DFT results

Task: estimate the PET-OMat-S (machine-learned potential) result for a neutral La-on-Al antisite in LaAlO3 (space group No. 140) (supercell size: 40 atoms, reference: pure elements).
Answer: formation energy 5.06 eV

Q: What does PET-OMat-S (machine-learned potential) give for a neutral vacant S site in ReSTe (space group No. 119) (supercell size: 24 atoms, reference: pure elements)?
A: The formation energy is 3.20 eV.

Task: estimate the LDA result for a neutral vacant S site (site 3 of 3) in ordered MoS1.5Se0.5 (space group No. 156) (supercell size: 24 atoms, reference: pure elements) (remark: doubtful: it includes the strain energy of another functional's geometry).
Answer: formation energy 3.53 eV

Q: What does PET-OMAD-S (machine-learned potential) give for a neutral S interstitial in Pb7S6Se (space group No. 12) (supercell size: 28 atoms, reference: pure elements)?
A: The formation energy is 1.20 eV.

Q: What does LDA give for a neutral vacant O site in wurtzite BeO (36-atom cell, Be-rich growth conditions) (remark: doubtful: it includes the strain energy of another functional's geometry)?
A: The formation energy is 1.92 eV.

Q: What does AM05 give for a neutral Na vacancy (site 3 of 3) in Na5ReO6 (space group C2/m) (36-atom cell, from the pure elements) (remark: doubtful: it includes the strain energy of another functional's geometry)?
A: The formation energy is 3.67 eV.

Task: estimate the LDA result for a neutral Sb vacancy (site 1 of 4) in Sb6SSe4Te4 (space group Cm) (30-atom cell, from the pure elements) (remark: doubtful: it includes the strain energy of another functional's geometry).
Answer: formation energy 1.92 eV

Q: What does LDA give for a neutral Ti-on-Cu antisite in Ti2AlCu (space group No. 123) (supercell size: 32 atoms, reference: pure elements) (remark: doubtful: it includes the strain energy of another functional's geometry)?
A: The formation energy is 0.74 eV.

Task: estimate the PBE result for a neutral interstitial H atom in NaCl-type HfC (32-atom cell, Hf-rich growth conditions).
Answer: formation energy 0.85 eV

Q: What does PBE give for a neutral Si-on-W antisite in C11b WSi2 (27-atom cell, W-rich growth conditions) (remark: doubtful: it includes the strain energy of another functional's geometry)?
A: The formation energy is 5.08 eV.

Task: estimate the LDA result for a neutral vacant Si site (site 1 of 4) in ordered Sn0.2Si0.8C (space group No. 156) (supercell size: 30 atoms, reference: pure elements) (remark: doubtful: it includes the strain energy of another functional's geometry).
Answer: formation energy 7.81 eV

Task: estimate the PBE+D3(BJ) result for a neutral vacant Te site (site 5 of 6) in BiSb3Te6 (space group No. 8) (supercell size: 30 atoms, reference: pure elements).
Answer: formation energy 1.59 eV

Q: What does PET-OMat-S (machine-learned potential) give for a neutral interstitial H atom in ordered Mg0.25Cd0.25Zn0.5O (space group No. 6) (supercell size: 32 atoms, reference: pure elements)?
A: The formation energy is 0.54 eV.

Task: estimate the PW91 result for a neutral vacant Zr site in ZrGeTe4 (space group No. 36) (supercell size: 36 atoms, reference: pure elements) (remark: doubtful: it includes the strain energy of another functional's geometry).
Answer: formation energy 4.59 eV

Task: estimate the PET-MAD-S 1.6 (machine-learned potential) result for a neutral C-on-Si antisite (next to 2 Ge and 2 Si) in Si2CGe (space group No. 25) (supercell size: 32 atoms, reference: pure elements).
Answer: formation energy 0.20 eV

Q: What does PBEsol give for a neutral Si-on-Ir antisite in Hf2IrPtSi2 (space group No. 26) (supercell size: 24 atoms, reference: pure elements)?
A: The formation energy is 1.84 eV.

Q: What does r2SCAN give for a neutral La interstitial in LaMo6S8 (space group R-3) (30-atom cell, from the pure elements)?
A: The formation energy is -0.16 eV.

Task: estimate the PBEsol result for a neutral H interstitial in WAl12 (space group Im-3) (26-atom cell, Al-rich).
Answer: formation energy 0.22 eV

Task: estimate the PBE+D3(BJ) result for a neutral Pt vacancy (site 2 of 3) in Pt3S2Se4 (space group P3m1) (36-atom cell, from the pure elements).
Answer: formation energy 2.82 eV

Q: What does PET-OMAD-S (machine-learned potential) give for a neutral vacant C site in Mg3CTe (space group No. 221) (supercell size: 35 atoms, reference: pure elements)?
A: The formation energy is 0.65 eV.

Q: What does LDA give for a neutral vacant O site in spinel MgRh2O4 (supercell size: 28 atoms, reference: pure elements) (remark: doubtful: it includes the strain energy of another functional's geometry)?
A: The formation energy is 3.79 eV.

Task: estimate the PET-OMAD-S (machine-learned potential) result for a neutral vacant Nb site in ordered Ta0.75Nb0.25C (space group No. 65) (supercell size: 32 atoms, reference: pure elements).
Answer: formation energy 4.22 eV

Q: What does r2SCAN+D4 give for a neutral vacant Ag site in α-AgCuPO4 (supercell size: 28 atoms, reference: pure elements) (remark: doubtful: it includes the strain energy of another functional's geometry)?
A: The formation energy is 1.17 eV.

Q: What does r2SCAN give for a neutral vacant Li site (next to 4 Li, 3 Mg and 3 Si) in Li4CaMgSi2 (space group No. 160) (supercell size: 32 atoms, reference: pure elements) (remark: doubtful: it includes the strain energy of another functional's geometry)?
A: The formation energy is 0.47 eV.

Task: estimate the PBE result for a neutral vacant Te site (next to 1 Bi and 2 Sb) in BiSb3Se3Te3 (space group No. 1) (supercell size: 30 atoms, reference: pure elements).
Answer: formation energy 1.18 eV

Q: What does PET-OMat-S+D3(BJ) (machine-learned potential) give for a neutral vacant In site in ordered In0.25Ga0.25Al0.5Sb (space group No. 6) (supercell size: 32 atoms, reference: pure elements)?
A: The formation energy is 1.86 eV.

Task: estimate the AM05 result for a neutral vacant Zn site in rock salt ZnO (32-atom cell, Zn-rich growth conditions) (remark: doubtful: it includes the strain energy of another functional's geometry).
Answer: formation energy 4.52 eV

Q: What does r2SCAN+D3(BJ)-ATM give for a neutral vacant Ba site (site 1 of 2) in Ba2SrTi3O9 (space group No. 6) (supercell size: 30 atoms, reference: pure elements) (remark: doubtful: it includes the strain energy of another functional's geometry)?
A: The formation energy is 10.00 eV.

Q: What does PET-OMat-S+D3(BJ) (machine-learned potential) give for a neutral vacant In site (site 2 of 2) in ordered In0.4Al0.6As (space group No. 8) (supercell size: 30 atoms, reference: pure elements)?
A: The formation energy is 2.84 eV.

Q: What does MACE-MPA-0 (machine-learned potential) give for a neutral O interstitial in HfNbN2 (space group P3m1) (36-atom cell, from the pure elements)?
A: The formation energy is 0.03 eV.

Q: What does PET-OMat-S (machine-learned potential) give for a neutral vacant Si site in SiAl2 (space group No. 164) (27-atom cell, Al-rich growth conditions)?
A: The formation energy is -0.01 eV.

Task: estimate the PET-OMat-S (machine-learned potential) result for a neutral vacant Ba site in ordered Ba0.75Ca0.25 (space group No. 194) (24-atom cell, Ca-rich growth conditions).
Answer: formation energy 0.81 eV